Calculated properties

| formula | symmetry | functional | remark | result |
|---|---|---|---|---|
| (1-10) triclinic GaZnCd2Si2As5S surface | P1 | r²SCAN | - | surface energy 0.56 J/m² |
| orthorhombic AlLiCsF5 | Imma | r2SCAN+rVV10 | - | density 3.82 g/cm³; energy above competing phases 38 meV/atom; cohesive energy 4.87 eV/atom |
| NaPbBiSe3 | Imm2 | HSE | - | calculated band gap 0.66 eV |
| trigonal Zn2CuTe2I | P3m1 | r²SCAN | - | net magnetic moment 0.00 μB per atom |
| orthorhombic HgI2O6 | Pca2_1 | r2SCAN+rVV10 | - | net magnetic moment 0.00 μB per atom |
| monoclinic TiSc4O8 | Cm | r²SCAN | - | formation energy -3.72 eV per atom |
| rhombohedral Ti3B2C2 | R-3m | GGA-PBEsol | - | density 4.85 g/cm³; energy above competing phases 5 meV/atom; states at Fermi level 0.11 per eV per atom |
| trigonal Pb2AgLi3Te4 | P3m1 | r2SCAN+rVV10 | - | formation energy -0.72 eV per atom |
| tetragonal PdCuO2 | I4_1/amd | r2SCAN+U | - | calculated band gap 0.79 eV |
| trigonal CrTeSe | P3m1 | r2SCAN+rVV10 | - | net magnetic moment 0.83 μB per atom |
| LiZnCr(PO4)2 | P3 | r2SCAN+U | - | volume 11.2 Å³ per atom |
| (051) monoclinic GaHg2MgCuTe5 surface | C2 | r²SCAN | - | surface energy 0.27 J/m² |
| (10-11) rhombohedral ThY2Si12O4 surface | R-3m | r²SCAN | perhaps lowered by a distortion | surface energy 1.42 J/m² |
| tetragonal InO | I4/mmm | r²SCAN | - | net magnetic moment 0.00 μB per atom |
| orthorhombic Cu2Ni2CaSi | Cmmm | phonons alone in r2SCAN, at 300 K | - | mean free path of electrons at 300 K in r2SCAN 7.6 nm |
| half-Heusler YAuSn | F-43m | r²SCAN | - | net magnetic moment 0.00 μB per atom |